r2SCAN run on Sr2PdH4 (Pnma) finished: Pd 4d orbital occupancy per atom = 9.6, occupied Pd 4d band center relative to the valence band maximum = -2.43 eV, H 1s orbital occupancy per atom = 1.5, occupied H 1s band center relative to the valence band maximum = -3.67 eV
r²SCAN+rVV10 run on dicesium hexachloroiridate (Fm-3m) finished: calculated smallest valence-to-conduction band separation at the same k-point = 0.28 eV
r²SCAN+U run on Ba2Co(OH)6 (P2_1/c) finished: energy above the convex hull = 0.0 meV per atom, density ρ = 4.53 g/cc
r2SCAN run on Sn2GeSi (I-42d) finished: stiffness coefficient c11 = 96.9 GPa, stiffness coefficient c12 = 40.1 GPa, stiffness coefficient c13 = 40.3 GPa, stiffness coefficient c33 = 96.9 GPa, stiffness coefficient c44 = 49.0 GPa, stiffness coefficient c66 = 48.9 GPa
r2SCAN run on LaCo3Ni2 (P6/mmm) finished: imaginary part of the interband dielectric function at 3 eV = 14, imaginary part of the interband dielectric function at 5 eV = 8.0
r²SCAN+rVV10 shifted to the HSE06 gap run on CsRb2CaCl5 (Immm) finished: long-wavelength limit of the optical refractive index n_∞ = 1.58, electronic dielectric constant = 2.51, n at 589 nm = 1.60, long-wavelength birefringence = 0.011, birefringence value (Δn) at λ = 589 nm = 0.011, V-number = 48
r2SCAN run on MoIr2Zn (P4/mmm) finished: CIELAB lightness = 84, CIE 1976 a* coordinate = -2, yellowness (b*) = 5, colour coordinate C* (CIELAB) = 6
r2SCAN run on Pd3Au2In2 (R-3m) finished: volume-normalised absorption cross-section of a small spherical particle in water over 400–700 nm = 27 μm²/μm³, volume-normalised absorption cross-section of a small spherical particle in water over 700–1350 nm = 3.8 μm²/μm³
r²SCAN+rVV10 run on C12H12CuN10O6 (P-1) finished: absolute difference between majority- and minority-spin VBM energies = 0.00 eV, spin splitting between the conduction band edges = 1.61 eV
r2SCAN run on Nb2RuPd6 (C2/m) finished: Bader volume averaged over Nb sites = 12.8 Å³, Bader volume averaged over Ru sites = 15.6 Å³, Bader volume averaged over Pd sites = 16.0 Å³
r2SCAN run on Zr3CTe (Cmcm) finished: formation energy from the elements = -0.90 eV atom⁻¹
r2SCAN run on Cu3Au8Ga2 (P2/m) finished: CIELAB lightness = 89, CIE 1976 a* coordinate = 3, yellowness (b*) = 13, colour coordinate C* (CIELAB) = 14
r²SCAN+U run on HgCrNpO6 (C2/c) finished: saturation magnetization = 0.28 T
HSE06 run on β-tripotassium hexafluoroaluminate finished: calculated smallest valence-to-conduction band separation at the same k-point = 8.92 eV, calculated SOC-corrected band gap = 8.91 eV
r²SCAN+U run on Bi2NiGeO6 (R3) finished: stiffness coefficient c15 = 6.1 GPa
r2SCAN run on Ti2FeNiPd2Al2 (P-4m2) finished: formation energy from the elements = -0.61 eV atom⁻¹
r2SCAN run on CrRuZn (I4mm), 99Ru Mössbauer spectrum finished: Ru Mössbauer shift δ (w.r.t. Ru metal) = -0.21 mm/s, Ru quadrupole coupling constant = -0.36 mm/s, main component V_zz of the EFG tensor at Ru = -4.68 ×10²¹ V/m², (V_xx − V_yy)/V_zz at the Ru site = 0.00
r2SCAN run on Ti4TaFe (C2/m) finished: main component V_zz of the EFG tensor at Ta = -8.73 ×10²¹ V/m², (V_xx − V_yy)/V_zz at the Ta site = 0.22, magnitude of C_Q(Ta) = 669 MHz, highest Ta NQR frequency = 143 MHz, main component V_zz of the EFG tensor at Fe = 2.51 ×10²¹ V/m², (V_xx − V_yy)/V_zz at the Fe site = 0.06
r²SCAN+rVV10 run on CsCuCl2 (R-3m) finished: electron effective mass m* = 0.69 mₑ
r2SCAN run on delafossite CuRhO2 (R-3m) finished: K/μ = 3.79, longitudinal speed of sound = 5.95 km s⁻¹, shear sound velocity = 2.63 km s⁻¹, average sound velocity = 2.97 km s⁻¹, Debye temperature θ_D = 389 K, κ_ph,min = 1.2 W/m-K
r²SCAN+U run on Ba2V3O8(OH) (P2_1/m) finished: electron effective mass m* = 14.00 mₑ
r2SCAN run on BaAlGe3 (Fmm2) finished: plasma energy ħω_p = 5.72 eV, root-mean-square Fermi velocity = 9.81 ×10⁵ m/s, λ × ρ_0 = 16.2 ×10⁻¹⁶ Ω m², lowest plasma frequency ω_p = 1.65 eV, max. plasma freq. = 6.93 eV, figure of merit ρλ along the optimal transport axis = 11.2 ×10⁻¹⁶ Ω m²
r2SCAN run on tetragonal SrTiO3 (I4/mcm) finished: electron DOS mass m_de = 2.3 mₑ, conduction band effective density of states N_c at room temperature = 8.8e+19 per cm³, spacing of the two lowest CBs = 0.00 eV, effective mass of holes = 1.8 mₑ, hole DOS mass m_dh = 5.4 mₑ, hole effective density of states (Nv) at room temperature = 3.1e+20 per cm³
r2SCAN run on ScHf2ZrAs4 (P2/m) finished: B_0 = 120 GPa
r2SCAN run on Eu2Ni2Al3 (C2/m) finished: saturation magnetization = 1.24 T, spin polarisation P(E_F) = 33 %
r2SCAN run on Ta3PdAu (I4mm) finished: average volume per atom = 17.1 Å3/atom
r2SCAN run on Hf2Rh6B (Fm-3m) finished: imaginary part of the interband dielectric function at 3 eV = 26, imaginary part of the interband dielectric function at 5 eV = 12
r2SCAN run on NaAg4F5 (I4/m) finished: nearest-neighbour Na–F distance = 2.22 angstrom, nearest-neighbour Ag–F distance = 2.31 angstrom
r²SCAN+rVV10 run on La3IrNSe (P2_1/m) finished: DOS at E_F with SOC = 0.47 per eV per atom
r2SCAN run on Cu3(TeO3)Cl3 (P-1) finished: K/μ = 2.12, longitudinal speed of sound = 3.63 km s⁻¹, shear sound velocity = 1.95 km s⁻¹, average sound velocity = 2.18 km s⁻¹, Debye temperature θ_D = 249 K, κ_ph,min = 0.62 W/m-K
r2SCAN run on CaBe2Ge2-type CeIr2Si2 finished: calculated E_gap = 0.00 eV; vs expt.: CeIr2Si2 (phase not stated): band gap = 0 eV (a metal, no gap)
r²SCAN+rVV10 run on Sr2InBi4 (I4/mmm) finished: In 5s orbital occupancy per atom = 1.7, In 5s-band center vs. E_F (occupied states) = -4.68 eV, In 5p orbital occupancy per atom = 1.8, Bi 6s orbital occupancy per atom = 1.8, Bi 6s-band center vs. E_F (occupied states) = -10.69 eV, Bi 6p orbital occupancy per atom = 3.6